CuSbTe (space group P1, triclinic) was studied in DFT-r2SCAN, where its formation energy equals 0.02 eV per atom.